DFT results

With r2SCAN, we obtain for TiW2 [I4/mmm] a G-modulus of 62 GPa and a modulus of elasticity of 171 GPa.